First-principles data

formula  system  theory  remark  transition level above valence band of amorphous Si3N4 (-1/-2) [eV]
O vacancy near the interface of SiO2 on Si3N4 (model 2)  2-coordinated site (all Si) in amorphous SiO2, 0.6 Å away from interface 1  r²SCAN  one site in one model; one charge is only metastable; the same calculation in HSE06 missed its lab check  4.05